DFT results

compound  space group  system  method  remark  result
loss of one Cl atom from adsorbed Mo(CH3)Cl2 to the Mo(110) surface, leaving Mo(CH3)Cl* and Cl*  -  -  optB88-vdW//rev-vdW-DF2  the same calculation in rev-vdW-DF2 missed its lab check  activation barrier from the adsorbed reactant 0.09 eV
reactant complex of the gas-phase abstraction Ir(acac)(cod) + OH → Ir(cyclo[CH2CH2CHCHCH2CHCHCH])(acac) + H2O  -  doublet; acac: acetylacetonate, cod: 1,5-cyclooctadiene  ωB97X-D3(BJ)  -  C-H distance (bond that the reaction breaks) 1.10 Å; C-H Mayer bond order (bond that the reaction breaks) 0.93; O-H distance (bond that the reaction forms) 2.68 Å; O-H Mayer bond order (bond that the reaction forms) 0.00
fivefold-coordinated site on GaF3(01-12)  -  ligand transfer F* + BCl3 → Cl* + BFCl2, which hands Cl to a top Ga atom (originally bonded to 5 F), 2.01 nm² cell  RPBE//r2SCAN+rVV10  r2SCAN+rVV10 missed its lab check on barriers; a lower path may exist; the saddle may be that of another motion  activation barrier (from the adsorbed state) 0.05 eV; transition-state energy (relative to the separated reactants) 0.18 eV; reverse barrier (from the adsorbed products) -0.07 eV
gaseous TaCl4(OMe)⁻  -  doublet, anion of: tetrachloro(methoxo)tantalum  ωB97X-D3(BJ)  -  zero-point energy 1.265 eV
the reaction MoO(NH2)* → MoO(NH)* + H* on Mo/N-terminated β-Mo2N(001)  -  -  r2SCAN+rVV10//rev-vdW-DF2  the same calculation in rev-vdW-DF2 missed its lab check; the program warned about an electronic state  activation barrier from the adsorbed reactant 1.22 eV
gas-phase reaction Te(iBu)Cl → TeCl + iBu  -  -  CCSD(T)//PBE0-D3(BJ)  spin-orbit coupling is treated only roughly  bond dissociation enthalpy at 298 K 224.5 kJ/mol
(111)-oriented polar orthorhombic Hf0.5Zr0.5O2 (space group Pca2_1) between short-circuited (0001)-oriented ruthenium electrodes  -  6 cation planes thick, ordered alloy, hcp Ru strained to fit the film, abrupt single-domain model, polarization counted from cubic fluorite, with 1/4 O added for each outermost cation at its top interface, polarized toward the top interface  r2SCAN+rVV10  the same calculation in HSE06 missed its lab check  electron barrier (interface that the polarization points away from) 1.83 eV; electron barrier (interface that the polarization points toward) 1.97 eV; hole barrier (interface that the polarization points away from) 2.76 eV; hole barrier (interface that the polarization points toward) 2.63 eV
gas-phase reaction RhCp(CO)(NMe3) → RhCp(NMe3) + CO  -  -  a collision-limit estimate on ωB97M(2)//PBE0-D3(BJ)  not checked against measurements  log10 of an upper bound on the high-pressure rate constant in s⁻¹ (200 °C) -6.7; log10 of an upper bound on the high-pressure rate constant in s⁻¹ (300 °C) -2.1; log10 of an upper bound on the high-pressure rate constant in s⁻¹ (400 °C) 1.1
gas-phase dissociation ZnHMe → ZnH + CH3  -  -  ωB97M-V//ωB97X-D3(BJ)  not checked against measurements  bond dissociation energy at 0 K 3.15 eV
CO adsorbed on the Ir (211) facet  -  -  rev-vdW-DF2  -  zero-point energy change on adsorption 0.08 eV; net Bader charge on the adsorbate -0.16 e; work function change on adsorption (one adsorbate per 1.09 nm²) 0.20 eV; highest harmonic wavenumber of the adsorbate 1982 cm-1
first transition state in the aqueous cleavage of the Si-N bond of Si(OH)3-NHSiH3 (a cluster model of silicon nitride) by HF with HCl  -  3 further explicit waters, etchant at 1 mol/L, its parts already together, associative path; at this point: Si-F forms and H transfer  ωB97M-V/SMD//B3LYP-D4  -  Si-N Wiberg bond order (bond to the leaving group) 0.49; intrinsic atomic orbital charge on the central Si 1.90 e; intrinsic atomic orbital charge on the leaving N -0.95 e; Si-F Wiberg bond order (forming bond) 0.17
reaction Ni(acac)2* → Ni(CH3C(O)CC(CH3)O)(acac)* + H* on Al/Ni-terminated NiAl(110) precovered with 1.2 acac per nm²  -  1.64 nm² cell, acac: acetylacetonate  rev-vdW-DF2  this method missed its lab check on clean surfaces' barriers  activation barrier from the adsorbed reactant 1.59 eV; energy of the transition state less that on the clean surface, both relative to the gas -0.15 eV
vacuum-separated HfO2 (001) slab containing 6 cation planes and constructed from the non-centrosymmetric orthorhombic structure (space group Pca2_1)  -  polar axis c, with 3 H2O taken up on each face and 1 × (H⁺ taken off on the positive face and H⁺ added on the negative face) per 26 Å² cell  r2SCAN+rVV10  not checked against measurements  surface energy (mean of both faces, relative to the crystal and free H2O at 0 K) -0.58 J/m²; energy relative to the bulk monoclinic (P21/c) phase and free H2O at 0 K -112.2 meV per cation; energy of the crystal that it was cut from relative to the bulk monoclinic (P21/c) phase 44.8 meV per cation
α-cristobalite SiO2(101) with 4.9 single silanols per nm²  -  etch step (*O)2SiF2 + HBr(g) → (*O)SiBrF2 + *OH (HBr breaking the Si-O back bond; once the site has reacted with 1 HF), 1.63 nm² cell  HSE06-D3(BJ)//r2SCAN+rVV10  r2SCAN+rVV10 missed its lab check on barriers  activation barrier (from the adsorbed state) 1.55 eV; transition-state energy (relative to the separated reactants) 1.09 eV; reverse barrier 0.85 eV
monoclinic (P21/c) HfO2 with Y on 3.12% of the cation sites and F on 1.56% of the anion sites  -  stress-free, one quasi-random Hf31YO63F cell  r2SCAN+rVV10  -  effective coordination number of F 2.9; mean bond length of F 2.184 Å
alpha-germanium(II) telluride  -  Cl-for-Te substitution  HSE06  this method missed its lab check  highest stable charge 1 e; lowest stable charge 0.00 e
p(2×2) asymmetric-dimer reconstruction of clean Si(100)  -  surface Si atom (bonded to 2 Si, and to Cl and Nb of the adsorbate; 0.2 Å above the adsorbate-free surface's top heavy atom) beside reacted NbCl5 (split into Cl2Nb (on Si) and 3 × Cl (on Si)), coverage 0.85 per nm²  r2SCAN ΔSCF on r2SCAN+rVV10 geometries  its lab check passed, but had no case like this; other products may be lower  core-level Si 2p3/2 binding energy (from the vacuum level of the adsorbate-free surface, calibrated to one measured line) 104.87 eV; core-level Si 2p3/2 binding-energy shift (relative to the substrate's own line) 0.62 eV; initial-state part of the Si 2p3/2 shift (relative to the substrate's own line) 0.51 eV; final-state (screening) part of the Si 2p3/2 shift (relative to the substrate's own line) 0.11 eV
cubic rhodium aluminide  Pm-3m, cubic  F at a vacancy trap on the Al sublattice, F next to 8 Rh and 6 Al, including the vacancy's formation, F taken from F2 gas, removed Al referred to the pure element  PBEsol on rescaled r2SCAN geometries  not checked against measurements  solution energy (without zero-point energy) 1.46 eV; solution energy (with zero-point energy from r2SCAN) 1.45 eV
rhombohedral IGZO  R3m, rhombohedral  vanadium-for-Ga substitution, with the pure elements as reservoirs  r2SCAN with HSE06 band edges  not checked against measurements  formation energy with Fermi level in mid gap -2.19 eV; most stable charge with Fermi level in mid gap 2 e
Al(111) + 3.6 I/nm² (adsorbed on the bare surface)  -  0.83 nm² cell  r2SCAN+rVV10  from a provisional projection  mean ICOHP of the intact back bonds to Al before the modification (surface Al bonded to 1 I of the added atoms) -1.97 eV; mean ICOHP of the intact back bonds to Al after the modification (surface Al bonded to 1 I of the added atoms) -1.83 eV
the gas-phase dissociation SBr → S + Br  -  -  CCSD(T)//ωB97X-D3(BJ)  not checked against measurements  bond dissociation energy at 0 K 2.39 eV
Te-doped 3C-SiC (F-43m) with 3.7% of the Si sites substituted (1.8×10²¹ cm⁻³)  -  periodic array of neutral dopants, at the undoped r2SCAN lattice, site symmetry -43m, no spin-orbit coupling  r²SCAN  not checked against measurements; another form is close in energy, and other methods may prefer it  Fermi level above the conduction band edge (undoped host with as many electrons in rigid bands) 1.056 eV; density of states at the Fermi level (undoped host with as many electrons in rigid bands) 6.1e+21 per eV per cm³
In-Ga-Zn oxide (amorphous, 2:2:1 metal atomic ratio)  -  O atom (bonded to 2 Ga and 1 Zn; 3.03 Å from the defect) at interstitial H (charge +1; as a hydroxyl; nearest metals Ga at 2.3 Å, Zn at 2.6 Å, Ga at 2.9 Å, In at 3.1 Å and Ga at 3.2 Å)  LAK on r2SCAN geometries  such values missed their lab check; a learned potential made the glass; includes a lasting rearrangement of the glass  quadrupole coupling C_Q of ¹⁷O 5.11 MHz
CsCl-type IrAl(110) / about 10 Å of melt-quenched TiN / CsCl-type IrAl(110) junction  -  the lowest in energy of 3 small samples, listed from the bottom up, close-packed rows parallel  PBEsol + spin-orbit coupling + Landauer transport  the same calculation in r2SCAN missed its lab check on sharp joins of pure metals; a learned potential made the glass  specific resistance 14.8 fΩ m²; mean electron reflection probability 81.9 %; Landauer conductance per area 0.05520 ×10¹⁵ S/m²